According to ωB97X-D3(BJ), the reaction of RuCl4 with SiH2Cl2 to form Ru(SiHCl2)Cl3 and HCl in the gas phase has a length of the newly formed Ru–Si bond in the first product of 2.33 Å, a Mayer bond order of the new Ru-Si bond in the first product of 0.95, a Hirshfeld charge of Ru in the first product of 0.42 e, a r_H–Cl (new bond in product 2) of 1.28 Å and a MBO(H–Cl) for the new bond in the second product of 0.99.